Calculated properties

1. LuRu2Ga2B [P4/mmm]: PBEsol (remark: without LO-TO splitting) top zone-centre optical mode 616 cm-1